formula & case & functional & remark & excess energy of the underlying bulk polymorph over bulk rutile (P42/mnm) [meV per cation] \\
\hline
isolated SnO$_{2}$(001) slab of 2 cation planes built from the α-PbO$_{2}$-like Pbcn phase & Miller indices referred to a 4.7 × 5.7 × 5.2 Å cell, clean surface & one-shot HSE06 on r2SCAN+rVV10 orbitals and geometries & not checked against measurements & 59.5 \\